DFT results

compound	symmetry	case	measured	method	result
Ca2CdSO6	#148	-	-	PBEsol	lowest optical phonon at the zone centre (negative if imaginary) 137.6 cm⁻¹; mean electronic relative permittivity 4.348; long-wavelength refractive index (mean over directions) 2.085; birefringence (extraordinary less ordinary index) -0.052
BaMgAuAg	#160	-	-	HSE06	lowest optical phonon at the zone centre (negative if imaginary) 60.35 cm⁻¹
SiI4	#121	-	-	PET-MAD-S 1.6+D3(BJ) (machine-learned potential)	lowest optical phonon at the zone centre (negative if imaginary) 35.91 cm⁻¹
η-Ti3N2	R-3m	at 10 GPa	-	PBEsol	lowest optical phonon at the zone centre (negative if imaginary) 140.8 cm⁻¹
Pd2AlGa	#123	-	-	HSE06	lowest optical phonon at the zone centre (negative if imaginary) 80.18 cm⁻¹
Ca3SiO	Imma	-2.4% uniaxial strain along [010]	-	r²SCAN	lowest optical phonon at the zone centre (negative if imaginary) 12.10 cm⁻¹
Ca2Rh3Ni	#166	-	-	HSE06	lowest optical phonon at the zone centre (negative if imaginary) 100.8 cm⁻¹
TlGaSSe	#186	-	-	HSE06+D3(BJ)	lowest optical phonon at the zone centre (negative if imaginary) 20.01 cm⁻¹
HgGaBr4	#2	-	-	PET-MAD-S 1.6+D3(BJ) (machine-learned potential)	lowest optical phonon at the zone centre (negative if imaginary) 25.62 cm⁻¹
Ga2Al4AsSb5	#156	-	-	PET-OMat-S (machine-learned potential)	lowest optical phonon at the zone centre (negative if imaginary) 30.29 cm⁻¹
RbZn2BO3Br2	R32	-	-	r2SCAN+D4	lowest optical phonon at the zone centre (negative if imaginary) 30.64 cm⁻¹; mean electronic relative permittivity 2.556; long-wavelength refractive index (mean over directions) 1.599; birefringence (extraordinary less ordinary index) 0.035
MoSi2-type Zr2Pd	-	under +3% shear between [110] and [001]	-	PET-MAD-S 1.6 (machine-learned potential)	lowest optical phonon at the zone centre (negative if imaginary) 104.9 cm⁻¹
Li3NbS3Te	#160	+1% (0001) biaxial strain	-	r²SCAN	lowest optical phonon at the zone centre (negative if imaginary) 60.05 cm⁻¹; mean electronic relative permittivity 3.347; long-wavelength refractive index (mean over directions) 1.829; birefringence (extraordinary less ordinary index) 0.097
Si5C	#156	P = 2 GPa	-	GFN1-xTB (tight binding)	lowest optical phonon at the zone centre (negative if imaginary) 92.12 cm⁻¹
MgHg4Se2Te3	#160	-	-	PBEsol	lowest optical phonon at the zone centre (negative if imaginary) 16.08 cm⁻¹
Co3Al2Ge	#65	fixed Co3Ga2Ge cell	-	PET-OMat-S (machine-learned potential)	lowest optical phonon at the zone centre (negative if imaginary) 124.5 cm⁻¹
AlAsO4	P3121	-	refractive index = 1.596 (trigonal, at 589.6 nm)	r²SCAN	lowest optical phonon at the zone centre (negative if imaginary) 48.99 cm⁻¹; mean electronic relative permittivity 2.565; long-wavelength refractive index (mean over directions) 1.602; birefringence (extraordinary less ordinary index) 0.014
HgZnSSe	R3m	-0.5% biaxial strain in the (0001) plane	-	PBEsol	lowest optical phonon at the zone centre (negative if imaginary) 21.41 cm⁻¹
LaCuSi	#194	fixed LaZnSi cell	-	PBEsol	lowest optical phonon at the zone centre (negative if imaginary) 75.02 cm⁻¹
TiAgZnSn	P4mm	-	-	PBEsol	lowest optical phonon at the zone centre (negative if imaginary) 57.75 cm⁻¹
Ba2ReH7	#8	-1.6% (001) biaxial strain	-	r²SCAN	lowest optical phonon at the zone centre (negative if imaginary) 76.19 cm⁻¹; mean electronic relative permittivity 4.197; long-wavelength refractive index (mean over directions) 2.049
Pb2Sn2S3Se	#166	-1.5% [0001] uniaxial strain	-	r²SCAN	lowest optical phonon at the zone centre (negative if imaginary) -51.42 cm⁻¹
Ta2GaC MAX phase	P63/mmc	-1.2% biaxial strain in the (0001) plane	-	HSE06	lowest optical phonon at the zone centre (negative if imaginary) 63.63 cm⁻¹
ScS2	#12	-	-	r²SCAN	lowest optical phonon at the zone centre (negative if imaginary) 116.5 cm⁻¹; mean electronic relative permittivity 8.010; long-wavelength refractive index (mean over directions) 2.830